Simulation summary

Formula & Space group & Theory & Calculated least direct gap [eV] \\
\hline
germanous chloride & P4_12_12, no. 92 & HSE06 & 3.23 \\